PBEsol run on Cs2PdS2 in Cmc21, (100) surface, 5.5 Å film finished: surface energy = 0.60 J/m²
HSE06 run on MgCuAs, (11-20) film, about 8 Å thick (on the ordered crystal's own axes), with Hg for the outermost Mg finished: electron affinity = 4.30 eV
PBEsol run on H4MnAs3NS6 in R3, O substituting for N, 1 in 4 finished: net spin moment of the cell = 19 μB, largest spin moment on one atom = 4.089 μB
PET-OMat-S (machine-learned potential) run on AlGaTe₃ in Cc, monoclinic finished: bulk modulus = 22 GPa
HSE06 run on CHfSiZr in P4/mmm, tetragonal, (110) slab, 7.5 Å film finished: calculated band gap = 0.00 eV
N12 run on MoTa₂ in C2/m, monoclinic, (100) slab, 8.0 Å film finished: work function = 3.65 eV
HSE06 run on CuAgBiO4 in P-1 (remark: doubtful: it includes the strain energy of another functional's geometry) finished: formation energy = -0.48 eV per atom
PET-OMat-S+D3(BJ) (machine-learned potential) run on F₅KN₂O₂S in P2₁/m, monoclinic, P_{S}, 1 in 4 finished: substitution energy = -4.42 eV
HSE06 run on CrInMo₄V₆ in Imm2, orthorhombic finished: calculated band gap = 0.00 eV
PET-MAD-S 1.6 (machine-learned potential) run on Fr4K2I3Cl3 in P-3m1 finished: formation energy = -1.96 eV per atom
HSE06 run on thortveitite-type In₂O₇Si₂, Nb_{Si}, 25% Nb (remark: doubtful: the result may have an error that comes from the set-up or the analysis) finished: calculated widest gap near the Fermi level = 3.341 eV, calculated gap between filled and empty levels = 0.780 eV
LDA run on Fe₄MnNiPt₄ in P4mm, tetragonal (remark: not the ground state) finished: formation energy = -0.07 eV per atom
optB88-vdW run on Si₆Sn in C2/m, monoclinic, V_{Sn}⁰, 42-atom cell (remark: doubtful: the moment doesn't fit the electron count, so bands are partly filled on this k-mesh) finished: net spin moment of the cell = 1.34 μB, largest spin moment on one atom = 0.147 μB
HSE06 run on BiInO₂ in P6₃/mmc, hexagonal, (10-10) slab, 11.6 Å film finished: calculated band gap = 0.00 eV
PBEsol run on LaN₂ in I4/mmm, tetragonal, Laᵢ⁰, 24-atom cell, La-rich finished: formation energy = 4.95 eV
LDA run on Al₁₇GaIr₃Rh₁₅ in Cm, monoclinic finished: density of states within about 0.4 eV of the Fermi level = 0.364 states/eV per atom